First-principles data

Crystal & Symmetry & System & Theory & Remark & Result \\
\hline
orthorhombic Al$_{3}$Zn$_{2}$La$_{2}$ & Cmcm & - & DFT-HSE06 & - & formation energy from the elements -0.48 eV per atom \\
AlAsO4 & P21 & (100) surface, 8.9 Å film & HISS & doubtful: a missing or small moment may come from starting with too little spin, or none & computed direct band gap 0.208 eV \\